Task: estimate the r2SCAN molecular dynamics result for the recoil ejection of Zn from the surface of initially bare wurtzite ZnO(10-10), then modified (O replaced by 2 F: 0.7 per nm²) (kick along the outward normal to the Zn atom, which has 2 Zn-O and 2 Zn-F bonds to the surface and lies 1.36 Å below the highest atom, 1.34 nm² cell at 0 K, one trajectory after a recoil of 9.324 eV).
Answer: angle between the ZnF velocity and the surface normal at the moment of escape 15 degrees, lateral KE of the ejected ZnF as it comes clear 0.05 eV, rotational and vibrational kinetic energy of ZnF on leaving the surface 1.13 eV, kinetic energy of the substrate when the ZnF group clears the surface 1.13 eV and largest displacement of any substrate atom when the ZnF fragment breaks free of the surface 1.05 angstrom

Task: estimate the r2SCAN molecular dynamics result for the recoil ejection of SiF(OH) from the surface of OH-bearing amorphous SiO2 in reconstructed form, with HF added at 0.7 per nm² (single trajectory, recoil energy 15.68 eV, whole SiF(OH) group kicked along the outward surface normal, 2 Si–O bonds to the surface, group's Si atom 2.58 Å below the topmost atom, 1.45 nm² cell, 0 K) (remark: a learned potential made the glass).
Answer: angle between the SiFO(OH) velocity and the surface normal at the moment of escape 41 degrees, lateral KE of the ejected SiFO(OH) as it comes clear 0.50 eV, rotational and vibrational kinetic energy of SiFO(OH) on leaving the surface 0.69 eV, kinetic energy of the substrate when the SiFO(OH) group clears the surface 2.56 eV and largest displacement of any substrate atom when the SiFO(OH) fragment breaks free of the surface 0.78 angstrom

Task: estimate the r2SCAN molecular dynamics result for the recoil ejection of HfCl2 from the surface of amorphous HfO2 with 6.7 OH per nm², then modified (added HCl: 5.0 per nm²) (kick along the outward normal to the group HfCl2 as a whole, which has 4 Hf-O and 1 Hf-Cl bonds to the surface and whose Hf lies 1.85 Å below the highest atom, 1.19 nm² cell at 0 K, one trajectory after a recoil of 7.127 eV) (remark: may be off, as the trajectory didn't conserve energy well; a learned potential made the glass).
Answer: angle between the HfCl3(OH) velocity and the surface normal at the moment of escape 42 degrees, lateral KE of the ejected HfCl3(OH) as it comes clear 0.33 eV, rotational and vibrational kinetic energy of HfCl3(OH) on leaving the surface 0.36 eV, kinetic energy of the substrate when the HfCl3(OH) group clears the surface 1.38 eV and largest displacement of any substrate atom when the HfCl3(OH) fragment breaks free of the surface 2.43 angstrom

Task: estimate the r2SCAN molecular dynamics result for the recoil ejection of SiBr3 from the surface of initially bare Si(100), with buckled dimers (p(2×2)), then modified (added Br: 13.5 per nm²) (kick along the outward normal to the group SiBr3 as a whole, which has 1 Si-Si bond to the surface and whose Si lies 2.04 Å below the highest atom, 1.18 nm² cell at 0 K, one trajectory after a recoil of 2.562 eV).
Answer: angle between the Si2Br5 velocity and the surface normal at the moment of escape 12 degrees, lateral KE of the ejected Si2Br5 as it comes clear 0.01 eV, rotational and vibrational kinetic energy of Si2Br5 on leaving the surface 0.37 eV, kinetic energy of the substrate when the Si2Br5 group clears the surface 0.19 eV and largest displacement of any substrate atom when the Si2Br5 fragment breaks free of the surface 0.54 angstrom

Task: estimate the r2SCAN molecular dynamics result for the recoil ejection of W from the surface of pristine W(110) after an uptake of 7.1 Cl atoms nm⁻² (single MD trajectory, 13.18 eV outward normal recoil of W (10 W-W, 2 W-Cl surface bonds, depth 1.93 Å below the top atom), cell area 0.85 nm², 0 K).
Answer: angle between the WCl velocity and the surface normal at the moment of escape 20 degrees, lateral KE of the ejected WCl as it comes clear 0.04 eV, rotational and vibrational kinetic energy of WCl on leaving the surface 0.47 eV, kinetic energy of the substrate when the WCl group clears the surface 1.37 eV and largest displacement of any substrate atom when the WCl fragment breaks free of the surface 1.84 angstrom

Task: estimate the r2SCAN molecular dynamics result for the recoil ejection of AlO from the surface of pristine Al(111) after an uptake of 7.3 O atoms nm⁻² (recoil of 11.66 eV along the outward normal given to the entire AlO group with the ligands it shares with neighbours, 8 Al–Al, 1 Al–O and 2 O–Al surface bonds, Al 0.70 Å beneath the top atom, cell area 0.83 nm², 0 K, one trajectory).
Answer: angle between the Al2O velocity and the surface normal at the moment of escape 42 degrees, lateral KE of the ejected Al2O as it comes clear 0.34 eV, rotational and vibrational kinetic energy of Al2O on leaving the surface 1.99 eV, kinetic energy of the substrate when the Al2O group clears the surface 0.94 eV and largest displacement of any substrate atom when the Al2O fragment breaks free of the surface 1.00 angstrom